First-principles data

Compound; Space group; Theory; Remark; Result
BeCaBaN2; Cmcm, orthorhombic; DFT-r2SCAN; -; "hole effective mass (harmonic mean over directions) 0.702 m₀; highest Γ-point phonon frequency of the simulation cell 1230 1/cm"
BiPd4Zr3As3; I222, orthorhombic; DFT-r2SCAN; doubtful; hole effective mass (harmonic mean over directions) 0.344 m₀
CdZnMg2S4; I-4, tetragonal; LDA+U; -; "hole effective mass (harmonic mean over directions) 0.500 m₀; Hill shear modulus 21.70 GPa; Hill Young's modulus E_H 58.84 GPa; highest Γ-point phonon frequency of the simulation cell 368.9 1/cm; energy relative to the composition-weighted average of MgZnS2 and MgCdS2 in their I-42d forms 2.593 meV/atom; Hill-averaged Poisson ratio 0.356"
HfGeO4; Cmmm, orthorhombic; DFT (LDA); -; "hole effective mass (harmonic mean over directions) 1.622 m₀; Hill shear modulus 119.3 GPa; Hill Young's modulus E_H 307.5 GPa; Hill-averaged Poisson ratio 0.288; isotropic aggregate V_P 7.028 km/s"
HgCd2SeTe2; C2, monoclinic; PBEsol+D3(BJ); -; hole effective mass (harmonic mean over directions) 0.421 m₀
Au2CaF8; C2/m, monoclinic; BEEF-vdW; doubtful; hole effective mass (harmonic mean over directions) 6.172 m₀
Hg2Cd2SSe3; Pm, monoclinic; DFT-r2SCAN; doubtful: the gap is so narrow that the bands may be inverted; hole effective mass (harmonic mean over directions) 0.118 m₀
cubic Rb2GeF6; -; DFT-r2SCAN; doubtful; hole effective mass (harmonic mean over directions) 7.116 m₀
Zn2HgCdTe4; P-42m, tetragonal; SG4; -; hole effective mass (harmonic mean over directions) 0.106 m₀
BaSeBr; Immm, orthorhombic; DFT-r2SCAN; -; hole effective mass (harmonic mean over directions) 1.985 m₀
K2LaBiTe4; P2/m; DFT-PBEsol; -; "hole effective mass (harmonic mean over directions) 0.558 m₀; Hill shear modulus 14.89 GPa; Hill Young's modulus E_H 37.73 GPa; Hill-averaged Poisson ratio 0.267; isotropic aggregate V_P 2.982 km/s"
Mg4S2SeTe; R3m; DFT-r2SCAN; -; hole effective mass (harmonic mean over directions) 0.499 m₀
BaCsBr3; I4/mcm, tetragonal; SCAN+rVV10; doubtful; hole effective mass (harmonic mean over directions) 1.859 m₀
TaLiSe2; P-6m2, hexagonal; DFT-r2SCAN; -; hole effective mass (harmonic mean over directions) 0.822 m₀
In2TlCsCl4; P2/m, monoclinic; LMBJ; doubtful; hole effective mass (harmonic mean over directions) 2.048 m₀
Tl2SCl6; Fm-3m; vdW-DF-C09; -; hole effective mass (harmonic mean over directions) 0.929 m₀
MgAlInS4; P222; AM05; -; hole effective mass (harmonic mean over directions) 1.339 m₀
SrInAlSe4; P4/nbm; DFT-r2SCAN; -; "hole effective mass (harmonic mean over directions) 0.849 m₀; highest Γ-point phonon frequency of the simulation cell 382.6 1/cm"
SrCaSb; I4/mmm; DFT-r2SCAN; -; hole effective mass (harmonic mean over directions) 1.497 m₀
Mg3STe2; P-3m1, trigonal; vdW-DF-cx; -; hole effective mass (harmonic mean over directions) 0.336 m₀
MgPbC2O6; R-3, rhombohedral; BLYP; doubtful; hole effective mass (harmonic mean over directions) 3.441 m₀
Zn5HgS5Se; P3m1, trigonal; PBEsol+D3; -; hole effective mass (harmonic mean over directions) 0.398 m₀
YMgNO; P4/mmm, tetragonal; TM; doubtful; hole effective mass (harmonic mean over directions) 0.334 m₀
GeBiSe3; R-3, rhombohedral; r2SCAN+rVV10; -; hole effective mass (harmonic mean over directions) 0.421 m₀
Sr2BN2Cl; R-3m; revTPSS; doubtful; hole effective mass (harmonic mean over directions) 3.700 m₀
CdZnMg4Se6; P1, triclinic; DFT-PBEsol; -; "hole effective mass (harmonic mean over directions) 0.403 m₀; Hill shear modulus 16.51 GPa; Hill Young's modulus E_H 44.65 GPa; highest Γ-point phonon frequency of the simulation cell 295.1 1/cm; energy relative to the composition-weighted average of Mg2CdSe3 and Mg2ZnSe3 in their Cc forms 2.272 meV/atom; Hill-averaged Poisson ratio 0.353"
ScSrBaSbO6; Cm, monoclinic; DFT-r2SCAN; doubtful; hole effective mass (harmonic mean over directions) 1.306 m₀
Sn2GeSi5; Cmm2, orthorhombic; DFT-r2SCAN; -; hole effective mass (harmonic mean over directions) 0.159 m₀
ZrHfBa2Si2O10; P-1, triclinic; OFR2; doubtful; hole effective mass (harmonic mean over directions) 2.041 m₀
BaSiN2; I-42d; MS0; -; hole effective mass (harmonic mean over directions) 0.746 m₀
Zn2MgP2; P-3m1, trigonal; TM; doubtful: the cell isn't fully relaxed; hole effective mass (harmonic mean over directions) 0.350 m₀
PbSrBa2Se4; P2/m, monoclinic; LDA (VWN); doubtful; hole effective mass (harmonic mean over directions) 0.626 m₀